First-principles data

Compound  Symmetry  Theory  Remark  Magnetization M [Bohr magnetons per atom]  experiment
L21 Co₂NbGa  -  r2SCAN+rVV10  -  0.50  saturation moment per atom 0.347 μB (L2_1)
LuCu₂O₄  #88  DFT-HSE06  -  0.00  -
TiTa₄S₁₀  #160  r2SCAN+rVV10  the magnetic order is undecided  0.18  -
Mg₄TeSe₂S  #160  vdW-DF3-opt2  -  0.00  -
La4Ir2Cl  R-3m  r2SCAN+D4  -  0.00  -
Zr₂Zn₃Al  #25  r2SCAN+rVV10  -  0.00  -
scheelite-type erbium orthovanadate  -  DFT-r2SCAN  4f moments left out  0.00  -
β-MnO2  P42/mnm  DFT-r2SCAN  -  0.00  -
BiInTe  #164  DFT-HSE06  -  0.00  -
Sr₃In₈Sn₃  #8  r2SCAN+rVV10  -  0.00  -
La₃InTe₆  #36  r2SCAN+rVV10  -  0.00  -
Li₃In(PO₄)₂  #12  DFT-r2SCAN  -  0.00  -
stannite Ag₂CdSnS₄  -  DFT-r2SCAN  -  0.00  -
Rb2SiTe5  I4/mcm  DFT-r2SCAN  -  0.00  -
c-boron phosphide  -  r2SCAN+rVV10  -  0.00  -
lutetium orthosilicate  #14  r2SCAN+rVV10  -  0.00  -
Ag₈Hg₃Sn₄ReSe₁₆  #1  r2SCAN+rVV10  the magnetic order is undecided  0.03  -
Hg₂Ir₂O₇  #227  DFT-r2SCAN  the magnetic order is undecided  0.11  -
Y₂MnS₄  #36  r2SCAN+rVV10  -  0.00  -
AgTaWO₆  #46  r2SCAN+U  -  0.00  -
PuInBi2  P4/mmm  DFT-r2SCAN  -  0.00  -
La₄O₄SeS₂  #38  DFT-r2SCAN  -  0.00  -
Y₂₄Cu₇VO₄₈  #1  r2SCAN+U  the magnetic order is undecided  0.00  -
LiNb2O4  Pnnm  DFT-r2SCAN  the magnetic order is undecided  0.03  -
Ba₂ScMoO₆  #139  r2SCAN+U  -  0.00  -
HfTe₄  #11  r2SCAN+rVV10  -  0.00  -
NaTlNiF6  P-31c  DFT-HSE06  the magnetic order is undecided  0.22  -
AlTiN2  P4/mmm  DFT-r2SCAN  -  0.00  -
Si₂Te  #63  r2SCAN+U+rVV10  -  0.00  -
Sc₆MgIr₅  #71  DFT-r2SCAN  -  0.00  -
UMnZn₂  #11  DFT-r2SCAN  -  0.07  -
Sc₄Mg  #12  r2SCAN+rVV10  the magnetic order is undecided  0.00  -